Calculated properties

- RhSnPb in Ima2: DFT (LDA) (remark: doubtful: it includes the strain energy of another functional's geometry) energy of mixing from RhSn2 and RhPb2 in the I4/mcm structure 16.98 meV/atom